crystal	space group	system	theory	remark	formation energy per atom [eV/atom]	experimental value
Pb3S2Se	P-3m1	-	LAK	doubtful: it includes the strain energy of another functional's geometry	-0.7	-
lithium aluminium chloride	P4̄2c	-	PBE	-	-1.7	-
SrMgS2	P4/mmm	-	PBEsol	-	-1.7	-
CSn₂	Imma	-	PET-OMAD-S (machine-learned potential)	-	0.6	-
Ga₄Al₃P₇	R3m	-	PET-MAD-S 1.6 (machine-learned potential)	-	-0.6	-
copper monofluoride	I4/mmm	-	SevenNet-l3i5 (machine-learned potential)	-	-1.0	-
Cd₄HgZnS₆	Cm	-	PBE	-	-0.6	-
Pb₄SnS₅	I4/mmm	-	revTPSS	-	-0.5	-
dinickel silicide	Fm3̄m	-	PBE	-	-0.4	Ni2Si (δ, orthorhombic, Pnma): formation enthalpy = -33.6 kcal/mol
In₃GaP₄	P4̄3m	-	WC	-	-0.2	-
Al₅GaN₆	P4/mmm	-	PBEsol	-	-1.2	-
In4Ga3As7	R3m	R3m order with 29% unlike pairs	PBE	-	-0.3	-
Ti₆GaPb	P6̄m2	-	r2SCAN	-	-0.2	-
ZnSnCTe	I2₁2₁2₁	-	PBE	-	0.5	-
Hf2TiSiO8	I-4m2	-	SevenNet-0 (machine-learned potential)	-	-3.2	-
SiSn	P3m1	-	MACE-MPA-0 (machine-learned potential)	-	0.1	-